Computed values

At the r²SCANh level, Lu2Hf6O15 [P1] (non-spin-polarized) shows a calculated minimum direct band gap of 5.82 eV and a mass per unit volume of 10.34 g cm⁻³.
According to HSE06, Na4CdS3 [Imm2] has a cell volume per atom of 25 Å³/atom.
According to r²SCAN+D4, C2H4O2Se [P-1] has a mass per unit volume of 2.27 g cm⁻³ and a formation energy with respect to competing phases of 452 meV atom⁻¹.
According to r²SCAN, Mg2NiCu3 [R-3m] has a shear modulus μ of 51 GPa and an elastic modulus (E) of 133 GPa.